Computed values

PBEsol run on Zr5Sb3S (space group P63/mcm), relaxed using the r2SCAN functional finished: Sharvin conductance per unit area through the (0001) plane = 0.408 ×10¹⁵ S/m², Sharvin conductance per unit area through the (10-10) plane = 0.254 ×10¹⁵ S/m², Sharvin conductance per unit area through the (11-20) plane = 0.260 ×10¹⁵ S/m², Sharvin conductance per unit area through the (10-11) plane = 0.366 ×10¹⁵ S/m²
HSE06 run on Li2PdIn (space group F-43m), r2SCAN structure finished: Sharvin conductance per unit area through the (001) plane = 0.856 ×10¹⁵ S/m², Sharvin conductance per unit area through the (110) plane = 0.817 ×10¹⁵ S/m², Sharvin conductance per unit area through the (111) plane = 0.843 ×10¹⁵ S/m²